First-principles data

amorphous InGaZnO4 cooled from the melt at 3 K/ps, Ga atom (bonded to 4 O; 3.02 Å from the defect) at interstitial H (charge -1; as H on metal; nearest metals Zn at 1.7 Å, Ga at 1.8 Å, Ga at 3.0 Å, Zn at 3.3 Å and Ga at 3.3 Å); r²SCAN (remark: such values missed their lab check; a learned potential made the glass; usually not the lowest form at this charge; includes a lasting rearrangement of the glass); NQCC C_Q for Ga-71: 19.4 MHz; electric-field-gradient (EFG) asymmetry η: 0.48